Simulation summary

crystal & space group & case & theory & remark & ⁶³Cu quadrupole coupling constant CQ [MHz] \\
\hline
α-quartz O2Si & #154 & Cu_i-N_O, charge -1, spin 1/2, about C1 symmetry, nucleus: Cu with 1 N at 1.90 Å, 1 Si at 2.31 Å and 1 O at 2.36 Å, part of the defect and with the most spin & r2SCAN on HSE06 geometries & not checked against measurements; this charge is never the stable one & 62.5 \\